Simulation summary

According to DFT-r2SCAN, a Si dangling bond (backed by three C) with added Br near the interface of nitrided SiO2 on the polar faces of 4H-SiC (0.7 Å into 4H-SiC from interface 1, Si face (0001) of 4H-SiC against nitrided SiO₂) (remark: one site in one model; the site was built around H, so may be tight; a lower structure may be missing; its depth differs with its charge; not checked against measurements) has a binding energy (positive if bound) relative to a free Br atom (charge 0 before and after) of 3.42 eV, a binding energy (positive if bound) relative to a free Br atom (Fermi level at the VBM of 4H-SiC) of 2.35 eV, a binding energy (positive if bound) relative to a free Br atom (Fermi level at mid-gap of 4H-SiC) of 3.42 eV and a binding energy (positive if bound) relative to a free Br atom (Fermi level at the CBM of 4H-SiC) of 3.25 eV.
At the PBEsol on rescaled r2SCAN geometries level, an unsupported 0.73-nm-thick nanosheet with (100) faces, made of AlPt (P2₁3, No. 198) (6 atomic layers, Al/Pt termination on both surfaces, each cut 0.92 Å above the next Al/Pt layer, ordered Cl adlayer on the top surface at 4.2 atoms/nm², T = 300 K, transport along the higher-conductance in-plane <100> direction) (remark: not checked against measurements) shows a ballistic conductance per width of 3.56 G₀/nm, a ballistic conductance per cross-sectional area of 0.377 ×10¹⁵ S/m², a ratio to the bulk's ballistic conductance per area of 1.81, a ratio to the bulk's conductivity (at the same constant relaxation time) of 1.64 and a ratio to the clean film's ballistic conductance (along the same crystal direction) of 0.787.
At the DFT-r2SCAN level, the carbon–arsenic complex (CO–AsSi) in low quartz (SiO₂) (N↑ − N↓ equivalent to 2 μB at q = +3 and 1 μB at q = +2, higher-lying local minimum at q = +2) (remark: it has rearranged away from the named sites; one charge is never the lowest (negative U); the same atoms are lower as another defect; the spin is unsure; the pair isn't bound at some charges; an unsure charge correction; this method missed its lab check) shows a transition level above valence band (+3/+2) of 0.07 eV and a transition level below conduction band (+3/+2) of 6.53 eV.
According to HSE06 on r2SCAN geometries, an In atom (bonded to 5 O at 2.02 to 2.35 Å) in amorphous In-Ga-Zn oxide (In:Ga:Zn = 1:2:1) (defect-free, quenched sample 6) (remark: such values missed their lab check, which had only other elements; a learned potential made the glass) has a quadrupole coupling C_Q of ¹¹⁵In of 181 MHz.
According to binary-encounter-Bethe (BEB) theory on Hartree-Fock orbitals with an ωB97M-V threshold, gaseous MnOF2 (name: difluorooxomanganese) (remark: not checked against measurements; its ionization threshold is unsure) has an electron-impact ionization rate coefficient (Maxwellian electrons, kT = 2 eV) of 1.7e-17 m³/s.
According to DD-PBE0 on HSE06 geometries, N on O's site next to Y on Zr's site in ZrSiO4 (I41/amd) (charge 0, spin 1, about Cs symmetry, nucleus: O with 1 Si at 1.63 Å and 2 Zr at 2.15 to 2.30 Å, 2.6 Å from the atom with the most spin, mean of 2 alike) has an isotropic ¹⁷O hyperfine coupling a of -8.33 MHz, an axial ¹⁷O hyperfine coupling b (A∥ = a + 2b) of -5.62 MHz, a quadrupole coupling eQVzz/h of ¹⁷O of -2.46 MHz and a net spin on the atom (in its Voronoi cell) of 0.060 electrons.
According to r2SCAN+rVV10, a lone S atom on free-standing monolayer h-BN with a four-atom defect hole consisting of one N site and its three neighbouring sites (at the maximum of the minimum-energy path through the sheet) (remark: bonds of the sheet break open; the top is no saddle, but the path's highest minimum) has a net spin moment of 0.00 μB, a size of the largest atomic moment that opposes the main one (in its PAW sphere) of 0.51 μB and a size of the largest atomic moment (in its PAW sphere) of 0.54 μB.
According to RPBE-D3(0) on r2SCAN+rVV10 geometries, a lone Br atom on free-standing monolayer h-BN with a four-atom defect hole consisting of one B site and its three neighbouring sites (at the maximum of the minimum-energy path through the sheet) (remark: bonds of the sheet break open) has a net spin moment of 1 μB.
At the PBEsol on r2SCAN geometries level, vacancy-mediated migration of beryllium in TaN (P-62m, No. 189) (substituting for Ta, as a complex with a vacant Ta site) (remark: not checked against measurements; may not be converged with the cell's size) shows a solute-vacancy binding energy (positive if they attract) of 0.22 eV.
According to DFT-r2SCAN, Ga on Mg's site next to interstitial H in MgO (Fm-3m) (charge 0, atom: O with 5 Mg at 1.92 to 2.18 Å, 2.0 Å from the defect) has a Bader charge of O (ground state) of -1.63 e and a change in the Bader charge of O (from the perfect crystal) of 0.04 e.
According to DFT-PBEsol, the band of the twist of NH2 bonded to Hf and Si (one mode per cell) at the reacting site after the step N-H* + HfCl4 → N-HfCl3* + HCl on Si(100)-(2×1):H,NH₂ (one of each per dimer, NH₂ at the same end of every dimer in a row) (cell area 1.2 nm²) (remark: not checked against measurements; the product may have lower forms) has an infrared intensity (per cell, field normal to the surface) of 0.1 km/mol.
At the ωB97M-V/SMD//B3LYP-D4 level, the aqueous cleavage of the Si-O bond of SiF3-OTi(OH)3 (a cluster model of a silicate of Ti) by OH⁻ (3 further explicit waters, etchant at 1 mol/L, associative path) (remark: this method missed its lab check; includes the metal's uptake of water; the metal may hold too few waters; forms with a further bridge, which can be much lower, were left out) shows a Gibbs energy of the fourth transition state relative to the separated reactants (Si-O breaks, 25 °C) of -15.9 kJ/mol and a Gibbs energy of the product complex relative to the separated reactants (25 °C) of -54.7 kJ/mol.
According to DLPNO-CCSD(T)/CBS//B3LYP-D4 plus ωB97M-V/SMD solvation, SiGe oxide etching by acid hydrolysis with H₃O⁺(aq) (cluster Ge(OH)₃-OSiH₃, Ge-O bond broken) (no additional explicit waters, 1 M etchant, associative pathway) (remark: this method missed its lab check; the change with temperature is unreliable; with so few waters the barrier may be far off) has a log10 of the Eyring rate per bond in s⁻¹ (80 °C, 1 mol/L of etchant) of 2.9 and a log10 of the Eyring rate per bond in s⁻¹ (160 °C, 1 mol/L of etchant) of 3.5.
At the rev-vdW-DF2 level, an ordered monolayer of the sulfonic acid C10H5F17O3S (R-SO3H → RSO3* + ½ H2, R = 1H,1H,2H,2H-perfluorodecyl) on bare Co(0001) (3.17 molecules per nm², 1 per cell) shows a number of gauche bonds in the tails of 0 per cell, a mean number of bonds to the surface of 3 per molecule and a mean bond length from the molecule's O to the surface's Co of 2.11 Å.
At the r2SCAN+rVV10 level, SiH3(NiPr2) adsorbed on hydroxylated bixbyite In2O3(111), with 3.4 bridging OH per nm² (coverage 0.56 per nm², intact) (remark: at best metastable, as a reacted form is lower in r2SCAN+rVV10; a bond of the surface opens) shows a net Bader charge on the adsorbate of 0.20 e and a vacuum level shift on adsorption of 0.11 eV.
According to a mean-field microkinetic model on RPBE//rev-vdW-DF2 (worse than guessing on published processes), thermal ALD of CuAl on Al/Cu-terminated η2-CuAl(001) (axes b < c < a) from Cu(P(CH3)3)Cp, then Al(CH3)3 (doses: 10 Pa for 2 s then 100 Pa for 10 s, with 5 s purges) (remark: this model missed its lab check; the precursor already loosens a ligand as it lands; the model has no sink for the precursor's carbon, so any that stays limits growth; saturation is unsure, as dense layers rebuild the surface; self-limited growth, off the film's composition, with solid C favoured; not yet steady) has a net Al growth per cycle (300 °C) of 0.62 atoms/nm² and a net Cu growth per cycle (300 °C) of 1.4 atoms/nm².
At the DFT-PBEsol level, randomly placed Al atoms on Co sites in CoAl (Pm-3m) (11.8 per 100 lattice sites, or 24% of the Co sites, begun with parallel moments) shows a shortest distance from Co to the nearest Co of 2.75 Å, a shortest distance from Co to the nearest Al of 2.34 Å and a shortest distance from Al to the nearest Al of 2.48 Å.
According to r2SCAN+rVV10, the reaction CH3* + H* → CH4(g) (recombinative desorption) at two top atoms that face each other across a trough (In-CH3 and P-H) on otherwise uncovered (110) surface of InP (1.47 nm² surface cell) has a zero-point correction to the activation barrier of -0.07 eV and a zero-point correction to the reaction energy (to the separated products) of 0.04 eV.
At the HSE06 (relaxed in HSE06) + transition-state theory with r2SCAN prefactors level, two H atoms trapped in an O vacancy in low-density amorphous InGaZnO₄ (ρ = 4.75 g/cm³) (mean of the values at the individual sites) (remark: a learned potential made the glass; not checked against measurements; a larger cell would probably lower r2SCAN's barrier at some sites) shows a log10 of the lowest-barrier hop's rate per second (charge 0, from two H on metals to H2, at 100 °C) of -5.3, a log10 of the lowest-barrier hop's rate per second (charge 0, from two H on metals to H2, at 250 °C) of 0.0 and a log10 of the lowest-barrier hop's rate per second (charge 0, from two H on metals to H2, at 400 °C) of 3.0.
According to DFT-r2SCAN, Ge-doped InN (P63mc, 6.25% of In sites substituted, 2.0×10²¹ cm⁻³) (neutral dopants in a periodic supercell, undoped r2SCAN lattice parameters, without SOC) (remark: not checked against measurements) has a shift of the valence band edge on doping (aligned at the host's cores) of -0.042 eV, a spectral weight kept by the valence band edge of 84 % and a share of the valence band edge on Ge of 0.2 %.
At the rev-vdW-DF2 level, an ordered monolayer of the sulfonic acid C6H6O3S (R-SO3H → RSO3* + ½ H2, R = phenyl) on pristine (111) facet of Pt (coverage 4.28 molecules nm⁻², 2 per surface cell) (remark: not checked against measurements; includes a rearrangement of the surface) shows a reaction energy per molecule (from the uncoated surface and the gas, negative if favourable) of -0.72 eV and a reaction energy per area (from the uncoated surface and the gas, negative if favourable) of -3.1 eV/nm².
At the rev-vdW-DF2 level, the Al₃Ti(110) slab with one Nb atom substituted at the Ti site 4.0 Å below its Al-terminated surface (remark: this method missed its lab check on pure metals) shows a substitution energy (Nb taken from solid Nb, Ti returned to solid Ti) of -0.06 eV.
According to rev-vdW-DF2, the band of the C-H stretch of CH3 bonded to two Mo and Pt (the 3rd highest in wavenumber of 3 such; one mode per cell) at the reacting site after the step Pt(MeCp)Me3 → Pt(MeCp)Me2* + Me* on bare Mo(110) (1.1 nm² cell) (remark: other bonds also changed, which the equation doesn't show; the product may have lower forms) has a mean length of the stretching bonds of 1.171 Å.
According to DFT-HSE06, the lithium–iron complex (Liᵢ–Fe(Ga)) in monoclinic Ga₂O₃ (charge +1, spin 5/2, on the Ga site with 6 O at a mean 2.00 Å, about C1 symmetry, nucleus: Li with 4 O at 1.74 to 2.23 Å and 3 Ga at 2.31 to 2.60 Å, part of the defect, 3.68 Å from the atom with the most spin) has an isotropic ⁷Li hyperfine coupling a of 0.89 MHz, an axial ⁷Li hyperfine coupling b (A∥ = a + 2b) of 0.67 MHz, a quadrupole coupling eQVzz/h of ⁷Li of -0.42 MHz, a field-gradient asymmetry η of 0.10, a net spin on the atom (in its Voronoi cell) of 0.006 electrons and a net p spin on the atom (in its PAW sphere) of 0.001 electrons.
According to DFT-HSE06, osmium incorporated on the titanium sublattice (OsTi) in rutile TiO₂ (charge +2, spin 1, about C2h symmetry, nucleus: O with 1 Os at 1.87 Å and 2 Ti at 2.09 to 2.10 Å, 1.87 Å from the atom with the most spin, mean of 2 alike) has an isotropic ¹⁷O hyperfine coupling a of -1.28 MHz, an axial ¹⁷O hyperfine coupling b (A∥ = a + 2b) of -8.20 MHz, a quadrupole coupling eQVzz/h of ¹⁷O of -1.69 MHz, a field-gradient asymmetry η of 0.60, a net spin on the atom (in its Voronoi cell) of 0.076 electrons and a net s spin on the atom (in its PAW sphere) of 0.001 electrons.
At the r2SCAN on HSE06 geometries level, a substitutional selenium atom (SeC) in cubic diamond (C) (charge +1, spin 1/2, about Cs symmetry, nucleus: C with 3 C at 1.50 to 1.53 Å and 1 Se at 1.79 Å, 1.79 Å from the atom with the most spin) (remark: in a test radical the isotropic part was over 25% off the all-electron value) shows an isotropic ¹³C hyperfine coupling a of 76.8 MHz and an axial ¹³C hyperfine coupling b (A∥ = a + 2b) of 12.5 MHz.
According to r2SCAN+rVV10//rev-vdW-DF2, SiH₃Cl* → SiH₃* + Cl* over Si-terminated NiSi₂(111) in the presence of 1.7 PF₃ per nm² (surface cell area 1.15 nm²) (remark: the same calculation in rev-vdW-DF2 missed its lab check on clean surfaces' barriers; any barrier to entering the layer is left out; only an estimate, as no saddle converged) has an energy of the transition state relative to the gas-phase reactant of 0.15 eV.
At the DD-r2SCAN level, arsenic incorporated on the nitrogen sublattice (AsN) in w-AlN (spin-polarized, total moment 1 μB at charge state +1 and 0 μB at charge state 0) (remark: such values missed their lab check) shows an emission width at 0 K (electron capture at charge +1) of 0.55 eV and an emission width at 0 K (hole capture at charge 0) of 0.49 eV.
At the r2SCAN+rVV10 level, hydroxylated α-Al2O3(1-102), with 4.1 terminal OH and 4.1 bridging OH per nm², after adsorbing 0.8 HF per nm² (1.22 nm² cell) (remark: from a provisional projection; the starting surface has a lower form) shows a mean F-Al ICOHP (added F bonded to 1 Al) of -6.57 eV and a mean F-Al bond order ICOBI (added F bonded to 1 Al) of 0.48.
According to rev-vdW-DF2, surface-bound HBr on (210)-oriented HfSi (silicon termination, axial lengths b < c < a) (remark: this method missed its lab check on binding energies) has a harmonic free energy of adsorption at 10 Pa (200 °C) of 0.46 eV, a harmonic free energy of adsorption at 10 Pa (300 °C) of 0.67 eV and a harmonic free energy of adsorption at 10 Pa (400 °C) of 0.88 eV.
According to DFT-r2SCAN, the fluorine–zinc complex (Fᵢ–Zn(Ga)) in α-GaN (charge -1, Cs symmetry, local vibrational mode: the 5th highest of 6, in a phonon gap) has a share of the mode's kinetic energy (on an N 2.20 Å from the defect's F) of 0.60, a share of the mode's kinetic energy (on the defect's F) of 0.27, a share of the mode's kinetic energy (on a Ga 2.41 Å from the defect's F) of 0.02, a share of the mode's kinetic energy (on a Ga 2.42 Å from the defect's F) of 0.02 and an angle of the motion from the c axis (for the defect's F) of 43 degrees.
At the HSE06 on r2SCAN geometries level, an O atom (bonded to 1 In and 2 Ga at 1.85 to 2.14 Å) in amorphous mixed oxide of indium, gallium and zinc in the atomic proportions 5:1:6 (sample 5, generated by quenching, no defect introduced) (remark: such values missed their lab check; a learned potential made the glass) shows a quadrupole coupling C_Q of ¹⁷O of 4.57 MHz.